Simulation summary

We ran PBEsol+DMFT on hexagonal MoSiB<sub>4</sub> in P6/mmm and found that its largest local d moment surviving at long times in the paramagnet is 0.152 Bohr magnetons, its maximum instantaneous local moment of a d shell is 1.734 Bohr magnetons and its quasiparticle mass renormalisation is 1.078.
We ran PBEsol+DMFT on VSn2Se6 in R-3 (remark: not the ground state) and found that its largest local d moment surviving at long times in the paramagnet is 0.619 Bohr magnetons, its maximum instantaneous local moment of a d shell is 1.953 Bohr magnetons and its quasiparticle mass renormalisation is 1.264.
When Mg3Y2Mn in P4/mmm is calculated with PBEsol+DMFT, the largest local d moment surviving at long times in the paramagnet is 3.574 Bohr magnetons and the maximum instantaneous local moment of a d shell is 3.670 Bohr magnetons.
When monoclinic ReCr<sub>5</sub> in P2/m is calculated with PBEsol+DMFT, the largest local d moment surviving at long times in the paramagnet is 0.333 Bohr magnetons, the maximum instantaneous local moment of a d shell is 2.056 Bohr magnetons and the quasiparticle mass renormalisation is 1.316.
When TiIrRhIn in I-4m2 is calculated with PBEsol+DMFT, the largest local d moment surviving at long times in the paramagnet is 0.090 Bohr magnetons, the maximum instantaneous local moment of a d shell is 1.520 Bohr magnetons and the quasiparticle mass renormalisation is 1.101.
We ran PBEsol+DMFT on hexagonal TiCu<sub>2</sub> in P6/mmm and found that its largest local d moment surviving at long times in the paramagnet is 0.182 Bohr magnetons, its maximum instantaneous local moment of a d shell is 1.671 Bohr magnetons and its quasiparticle mass renormalisation is 1.168.
We ran PBEsol+DMFT on CuCd2As2O8 in P-1 and found that its largest local d moment surviving at long times in the paramagnet is 0.856 Bohr magnetons and its maximum instantaneous local moment of a d shell is 0.939 Bohr magnetons.
When cubic Mn<sub>2</sub>CoGa in F-43m (+2.4% (001) biaxial strain) is calculated with PBEsol+DMFT, the largest local d moment surviving at long times in the paramagnet is 3.277 Bohr magnetons and the maximum instantaneous local moment of a d shell is 3.501 Bohr magnetons.
When tetragonal ordered LuTa<sub>0.5</sub>Nb<sub>0.5</sub>O<sub>4</sub> in I-4 is calculated with PBEsol+DMFT, the largest local d moment surviving at long times in the paramagnet is 0.026 Bohr magnetons and the maximum instantaneous local moment of a d shell is 1.378 Bohr magnetons.
We ran PBEsol+DMFT on YZn3Ru2 in Cmmm and found that its largest local d moment surviving at long times in the paramagnet is 0.168 Bohr magnetons, its maximum instantaneous local moment of a d shell is 1.458 Bohr magnetons and its quasiparticle mass renormalisation is 1.167.
We ran PBEsol+DMFT on trigonal NiSbTe in P3m1 and found that its largest local d moment surviving at long times in the paramagnet is 0.032 Bohr magnetons, its maximum instantaneous local moment of a d shell is 0.985 Bohr magnetons and its quasiparticle mass renormalisation is 1.098.
When SrNi2B2N in I4/mmm is calculated with PBEsol+DMFT, the largest local d moment surviving at long times in the paramagnet is 0.051 Bohr magnetons, the maximum instantaneous local moment of a d shell is 1.034 Bohr magnetons and the quasiparticle mass renormalisation is 1.191.
We ran PBEsol+DMFT on tetragonal NbAuAl<sub>2</sub> in P4/mmm (-1% (100) biaxial strain) and found that its largest local d moment surviving at long times in the paramagnet is 0.102 Bohr magnetons, its maximum instantaneous local moment of a d shell is 1.727 Bohr magnetons and its quasiparticle mass renormalisation is 1.097.
When cubic Hf<sub>2</sub>PdAu in Fm-3m is calculated with PBEsol+DMFT, the largest local d moment surviving at long times in the paramagnet is 0.033 Bohr magnetons, the maximum instantaneous local moment of a d shell is 0.807 Bohr magnetons and the quasiparticle mass renormalisation is 1.005.
When tetragonal MnGa<sub>2</sub>Se<sub>4</sub> (manganese gallium selenide) in I-4 (-2.4% (001) biaxial strain) is calculated with PBEsol+DMFT, the largest local d moment surviving at long times in the paramagnet is 4.796 Bohr magnetons and the maximum instantaneous local moment of a d shell is 4.818 Bohr magnetons.
We ran PBEsol+DMFT on cubic CaTiIrIn in F-43m and found that its largest local d moment surviving at long times in the paramagnet is 0.000 Bohr magnetons and its maximum instantaneous local moment of a d shell is 1.669 Bohr magnetons.
When CrHfAs2 in P-3m1 is calculated with PBEsol+DMFT, the largest local d moment surviving at long times in the paramagnet is 3.264 Bohr magnetons and the maximum instantaneous local moment of a d shell is 3.520 Bohr magnetons.
We ran PBEsol+DMFT on monoclinic NbPt<sub>2</sub>Se<sub>4</sub>Te<sub>2</sub> in C2/m and found that its largest local d moment surviving at long times in the paramagnet is 0.744 Bohr magnetons, its maximum instantaneous local moment of a d shell is 1.811 Bohr magnetons and its quasiparticle mass renormalisation is 1.438.
When triclinic ordered MnAs<sub>1.5</sub>P<sub>2.5</sub> in P1 is calculated with PBEsol+DMFT, the largest local d moment surviving at long times in the paramagnet is 0.123 Bohr magnetons, the maximum instantaneous local moment of a d shell is 1.723 Bohr magnetons and the quasiparticle mass renormalisation is 1.234.
When monoclinic Nb<sub>2</sub>HgCl<sub>6</sub> in C2/m is calculated with PBEsol+DMFT, the largest local d moment surviving at long times in the paramagnet is 0.120 Bohr magnetons, the maximum instantaneous local moment of a d shell is 1.631 Bohr magnetons and the quasiparticle mass renormalisation is 1.116.
We ran PBEsol+DMFT on orthorhombic Ru<sub>3</sub>RhAl<sub>4</sub> in Cmmm and found that its largest local d moment surviving at long times in the paramagnet is 0.121 Bohr magnetons, its maximum instantaneous local moment of a d shell is 1.384 Bohr magnetons and its quasiparticle mass renormalisation is 1.169.
When tetragonal YScTi in I4mm is calculated with PBEsol+DMFT, the largest local d moment surviving at long times in the paramagnet is 0.309 Bohr magnetons, the maximum instantaneous local moment of a d shell is 1.716 Bohr magnetons and the quasiparticle mass renormalisation is 1.128.
We ran PBEsol+DMFT on TiPt2Se5Te in Cm and found that its largest local d moment surviving at long times in the paramagnet is 0.080 Bohr magnetons and its maximum instantaneous local moment of a d shell is 1.483 Bohr magnetons.
When orthorhombic ordered In<sub>0.5</sub>Ga<sub>0.5</sub>VAs<sub>2</sub> in Amm2 is calculated with PBEsol+DMFT, the largest local d moment surviving at long times in the paramagnet is 2.191 Bohr magnetons and the maximum instantaneous local moment of a d shell is 2.595 Bohr magnetons.